First-principles data

r2SCAN+D3(BJ) predicts that Mo2Re2S7Te in Pm has a mean distance between the Mo site and its first-shell neighbors of 2.408 Å.
r2SCAN+rVV10 gives Mo4ZrSTe9 in Cm, monoclinic a mean distance between the Mo site and its first-shell neighbors of 2.733 Å.